An N atom (in C10H24N3W; bonded to C and W, and to Al of the surface) of reacted W(NtBu)2(NMe2)2 (split into C10H24N3W (on Al and N) and C2H6N (on Al)) on clean AlN(10-10) surface (coverage 0.59 × 10¹⁴ cm⁻²) was studied in r2SCAN on r2SCAN+rVV10 geometries (remark: other products may be lower), where its ground-state Bader charge of N equals -1.40 e, its atoms-in-molecules (AIM) charge on N with the core vacancy present and its charge counted equals -1.26 e and its screening electrons gained by the adsorbate with the core hole (Bader count, which overstates charge transfer) equals 0.35.
Within hybrid DFT (HSE06), Co on the Hf site (Co<sub>Hf</sub>) in zircon-type HfSiO<sub>4</sub> (net spin moment: 4 μB for charge -1, 3 μB for charge -2) (remark: a real capture probably passes through an excited state; such barriers missed their lab check, and real ones can be far lower) is found to have a hole capture barrier from Marcus theory (initial charge state -2) of 0.61 eV.
Within rev-vdW-DF2, an ordered monolayer of the thiol C11H22S (R-SH → RS* + ½ H2, R = undec-10-enyl) on bare Rh(111) surface (4.6 molecules/nm², 2 per cell) (remark: this kind of calculation missed its lab check) is found to have a monolayer height, measured from the uncoated surface's highest atom to the molecules' highest atom with H omitted of 13.1 Å.
HCHO* → HCO* + H* on Mo(110) already carrying 2.9 × 10¹⁴ (CH<sub>3</sub>)<sub>3</sub>CN/cm² (1.75 nm² surface supercell) was studied in rev-vdW-DF2 (remark: not checked against measurements), where its ΔE<sub>rxn</sub> (species adsorbed separately) equals -0.40 eV.
SiClI<sub>2</sub>* → SiClI* + I* on the Sc/Si-terminated ScSi(010) surface (lattice constants c < a < b) was studied in rev-vdW-DF2 (remark: further bonds break past the saddle), where its d(Si–I) at the transition state for the bond being cleaved equals 3.19 Å, its transition-state imaginary-mode wavenumber with immobile slab atoms, sign dropped equals 12 cm-1, its Q<sub>ads</sub>^TS (Bader, net) equals -1.26 e and its ZPE correction to E<sub>a</sub>,fwd equals 0.00 eV.
An In atom (bonded to 6 O; 3.69 Å from the defect) at an O vacancy holding one H (charge +1; as H on metal; the missing O was bonded to 1 In, 1 Ga and 2 Zn; nearest metals Ga at 1.8 Å, Zn at 2.2 Å, In at 2.5 Å, Zn at 2.9 Å and Ga at 3.2 Å) in a-In–Ga–Zn–O with cation ratio In:Ga:Zn = 1:1:2 was studied in DFT (r2SCAN) (remark: not checked against measurements; a learned potential made the glass; without the cell's charged background, about 0.2 eV higher per unit of positive charge; with the core hole its sign may differ), where its initial-state ΔBE(In 1s) vs. the In mean in the defect-free film equals -0.09 eV and its initial-state indium 1s core-electron binding energy minus that of the same atom without the defect equals 0.13 eV.
Within r2SCAN+rVV10, wurtzite AlN co-doped with Li (8.33% of cation sites) and Si (16.7% of cation sites) (zero stress, single Al<sub>36</sub>Si<sub>8</sub>Li<sub>4</sub>N<sub>48</sub> SQS, homogeneous polarization switching via the nonpolar h-BN-like phase) is found to have a saddle-point volume per cation site of 19.07 Å³, a c/a at the transition state of 1.264 and a calculated electronic band gap (at the transition state) of 3.03 eV.
An O atom (bonded to 3 In and 1 Ga; 3.11 Å from the defect) at an O vacancy (charge +2; the missing O was bonded to 2 In and 1 Ga; nearest metals Ga at 2.0 Å, In at 2.3 Å, In at 2.5 Å, Ga at 2.7 Å and In at 3.0 Å) in non-crystalline In-Ga oxide of metal composition In:Ga = 2:1 was studied in DFT (r2SCAN) (remark: not checked against measurements; a learned potential made the glass; without the cell's charged background, about 0.2 eV higher per unit of positive charge; with the core hole its sign may differ), where its initial-state ΔBE(O 1s) vs. the O mean in the defect-free film equals 0.59 eV and its initial-state oxygen 1s core-electron binding energy minus that of the same atom without the defect equals -0.04 eV.
An Al–H defect pair (Al<sub>Y</sub>–H<sub>i</sub>) in C-type Y<sub>2</sub>O<sub>3</sub> (charge 0, spin 1/2, on the Y site with 6 O at a mean 2.28 Å, about C1 symmetry, nucleus: O with 4 Y at 2.23 to 2.31 Å and 1 H at 2.49 Å, 2.49 Å from the atom with the most spin) was studied in DD-PBE0 on HSE06 geometries (remark: this charge is never the stable one), where its a<sub>iso</sub>(¹⁷O) equals -10.4 MHz, its ¹⁷O dipolar hyperfine coupling T (A∥ = a<sub>iso</sub> + 2T) equals -5.78 MHz, its ¹⁷O C<sub>Q</sub> equals -0.52 MHz and its net spin within the atom's Voronoi cell equals 0.032 electrons.
Within transition-state theory on r2SCAN+rVV10, the reaction O-Sn(NMe2)3* + H2O → O-Sn(NMe2)2(OH)* + HNMe2 (co-reactant's ligand exchange; following O-H* + Sn(NMe2)4 → O-Sn(NMe2)3* + HNMe2; the grafted Sn is bonded to two O of the surface) on hydroxylated monoclinic HfO2(-111), with 2.3 terminal OH and 2.3 bridging OH per nm² (1.31 nm² cell) (remark: this method missed its lab check on barriers; a higher saddle may lie on the way; the barrier may be largely the molecule's release from another site) is found to have a log10 of the gas-surface reaction rate in s⁻¹ per free site at a reactant gas pressure of 1 Torr and 400 °C of 2.8, a log10 k<sub>ads</sub>→TS (k in s⁻¹) at 100 °C of -3.2, a log10 k<sub>ads</sub>→TS (k in s⁻¹) at 200 °C of 0.4, a log10 k<sub>ads</sub>→TS (k in s⁻¹) at 300 °C of 2.8 and a log10 k<sub>ads</sub>→TS (k in s⁻¹) at 400 °C of 4.4.
the silicon vacancy at the molybdenum/silicon-terminated (110) face of MoSi<sub>2</sub> in the C11b structure (unreconstructed) was studied in r2SCAN + transition-state theory with r2SCAN vibrations (remark: this method missed its lab check on pure metals' adatoms; this ideal face wouldn't be stable in equilibrium; may not be converged with the cell's size), where its common logarithm of the surface mass-transport product δD (cm³/s) for diffusion along [-110] in stoichiometric material at 100 °C equals -34.4, its common logarithm of the surface mass-transport product δD (cm³/s) for diffusion along [-110] in stoichiometric material at 300 °C equals -26.1 and its common logarithm of the surface mass-transport product δD (cm³/s) for diffusion along [-110] in stoichiometric material at 400 °C equals -23.8.
Au on Si's site next to B on Si's site in diamond cubic Si (Fd-3m) (in its lowest form at each charge) was studied in hybrid DFT (HSE06), where its lowest principal value of the defect elastic dipole, q = +1, Fermi energy at the valence-band maximum (expansion positive) equals -12.2 eV, its median eigenvalue of P<sub>ij</sub> for q = +1 and E<sub>F</sub> = E<sub>v</sub> (positive = lattice expansion) equals -12.2 eV and its P<sub>1</sub> in the +1 charge state for E<sub>F</sub> = E<sub>v</sub> (elastic dipole principal values ordered P<sub>1</sub> ≥ P<sub>2</sub> ≥ P<sub>3</sub>, positive for dilatation of the crystal) equals -2.3 eV.
Within DFT (r2SCAN), a Si–Si defect pair (Si<sub>Al</sub>–Si<sub>Al</sub>) in theta-Al<sub>2</sub>O<sub>3</sub> (C2/m) (charge 0, Cs symmetry, atom: the other of the defect's two Si, with 4 O and 1 Si as neighbours) is found to have an Einstein frequency along the stiffest axis (all other atoms fixed) of 558 cm-1, a second-highest vibrational wavenumber from the single-atom partial Hessian (all other atoms frozen) of 527 cm-1 and a lowest principal Einstein frequency of the atom with the rest of the lattice held fixed of 448 cm-1.
Within HSE06 on r2SCAN geometries, an O atom (bonded to 2 In and 1 Ga at 1.85 to 2.25 Å) in a-In–Ga–Zn–O with cation ratio In:Ga:Zn = 2:1:2 (non-defective cell, melt-quench realization 7) (remark: such values missed their lab check; a learned potential made the glass) is found to have a ¹⁷O quadrupolar coupling constant C_Q of 4.83 MHz.
Within r2SCAN+rVV10, yttrium-doped HfO<sub>2</sub> in the polar Pca2_1 phase, Y on 6.25% of cation sites with compensating V_O on 1.56% of O sites (in-plane lattice fixed to the polar phase's (001) plane at +1% biaxial strain, most stable orientation of this phase, one Hf<sub>30</sub>Y<sub>2</sub>O<sub>63</sub> special quasirandom structure) (remark: not checked against measurements) is found to have a pseudocubic lattice parameter, shortest axis of 5.011 Å, an intermediate pseudo-cubic cell parameter of 5.085 Å and a length of the longest pseudocubic cell edge of 5.297 Å.
Within r2SCAN+rVV10, one N atom on freestanding graphene bearing a divacancy whose 4 pore-rim carbon atoms have been exchanged for O (at the top of the permeation barrier) (remark: bonds of the sheet break open) is found to have a guest harmonic frequency ω (highest mode, sheet held rigid) of 1133 cm-1, a 2nd highest harmonic vibrational frequency of the guest (sheet fixed) of 338 cm-1 and a harmonic vibrational frequency of the guest, 3rd highest, sheet atoms fixed, negative = imaginary of -169 cm-1.
Within binary-encounter-Bethe (BEB) theory on G0W0 levels//ωB97X-D3(BJ), gaseous Pt(O2CH) (name: (formato)platinum) (remark: not checked against measurements) is found to have a k<sub>ion</sub> (Maxwellian electrons, k<sub>BT</sub> = 2 eV) of 5.5e-16 m³/s, a k<sub>ion</sub> (Maxwellian electrons, k<sub>BT</sub> = 3 eV) of 3.8e-15 m³/s, a k<sub>ion</sub> (Maxwellian electrons, k<sub>BT</sub> = 5 eV) of 2.1e-14 m³/s and a k<sub>ion</sub> (Maxwellian electrons, k<sub>BT</sub> = 10 eV) of 9.7e-14 m³/s.
Within r2SCAN-D4/SMD//B3LYP-D4 with no outer waters and a literature proton hydration energy, [La(C<sub>2</sub>O<sub>4</sub>)(H<sub>2</sub>O)<sub>7</sub>]⁺ = [La(C<sub>2</sub>O<sub>4</sub>)(OH)(H<sub>2</sub>O)<sub>5</sub>] + H<sub>2</sub>O + H⁺ (aqueous) (ligand, in any protonation state: oxalate) (remark: the same calculation in ωB97M-V/SMD missed its lab check; the method's mean absolute error on like measurements is 4.0 log units) is found to have an ionisation constant pKa at 25 °C of 14.0.
Within ωB97M-V/SMD//B3LYP-D4, Cd–Se bond cleavage in Cd(OH)(H<sub>2</sub>O)<sub>2</sub>-SeH (a cluster model of CdSe) by OH⁻ in aqueous solution (hydrolytic pathway, 1 M etchant, 3 added explicit waters) (remark: this method missed its lab check; includes the metal's uptake of water; the metal may hold too few waters) is found to have an E<sub>el</sub>(reactant complex) − E<sub>el</sub>(separated reactants) of -112.5 kJ/mol, a transition-state electronic energy for Cd–Se bond cleavage relative to separated reactants of -48.1 kJ/mol and a relative electronic energy of the product complex (separated reactants set to zero) of -54.6 kJ/mol.
Within HSE06 on r2SCAN+rVV10 geometries, sphalerite-type AlN with Ga and Y occupying 8.33% and 8.33% of the cation sublattice, respectively (zero external stress, random alloy modelled by one Al<sub>40</sub>Ga<sub>4</sub>Y<sub>4</sub>N<sub>48</sub> SQS) (remark: not checked against measurements) is found to have a VBM relative to wurtzite, aligned at the anions of -0.20 eV and a conduction band minimum relative to that of the wurtzite phase, anion-aligned of -0.61 eV.
Within DFT (r2SCAN), a Ga atom (bonded to 4 O; 3.34 Å from the defect) at an O vacancy holding one H (charge +1; as H on metal; the missing O was bonded to 1 In and 2 Ga; nearest metals Ga at 1.7 Å, Ga at 1.8 Å, In at 2.6 Å, Ga at 3.3 Å and In at 3.7 Å) in non-crystalline In-Ga oxide of metal composition In:Ga = 1:5 (remark: not checked against measurements; a learned potential made the glass; without the cell's charged background, about 0.2 eV higher per unit of positive charge; with the core hole its sign may differ) is found to have an initial-state ΔBE(Ga 1s) vs. the Ga mean in the defect-free film of 0.07 eV and an initial-state gallium 1s core-electron binding energy minus that of the same atom without the defect of -0.02 eV.
a wurtzite Ga<sub>0.67</sub>Sc<sub>0.33</sub>N(0001) capacitor with short-circuited Au(111) electrodes (8 cation layers thick, ordered alloy with minority cations in zigzag chains, fcc Au strained to match the film, abrupt interfaces, single domain) was studied in PBEsol with a finer k-mesh on r2SCAN+rVV10 geometries (remark: the same calculation in r2SCAN+rVV10 missed its lab check; includes any change in the interface's bonding), where its ΔΦ<sub>B</sub> for electrons (P away from electrode − P toward electrode) equals 0.50 eV.
Within ωB97M-V/SMD//B3LYP-D4, the aqueous cleavage of the Si-C bond of SiF3-C≡CH (a cluster model of a low-k film, as made or after a plasma) by OH⁻ (3 additional explicit H₂O, etchant at 1 mol L⁻¹, associative reaction path) (remark: this method missed its lab check; no saddle was found, so a constrained structure stands in for it) is found to have an electronic energy of the first saddle point (Si–O bond making with H transfer) relative to the separated-reactant asymptote of -22.3 kJ/mol.
A Si atom (bonded to 4 O at 1.60 to 1.61 Å; 1.3 Å into the amorphous SiO2 from the interface) in a stack of SiO2 on diamond(111) was studied in r2SCAN ΔSCF on HSE06 geometries (remark: atoms' shifts narrowly missed their lab check; one small model of the interface; the frozen core made Si's shifts 12% too large in test molecules), where its Si 2p binding energy shift relative to the average inside the amorphous SiO<sub>2</sub> equals -1.66 eV.